Calculated properties

[r2SCAN] Zr16PdAs15 in Im-3m: B_0 = 126 GPa
[r2SCAN] Cs2CeO3(1 1 0) surface in #36: surface energy = 0.27 J/m²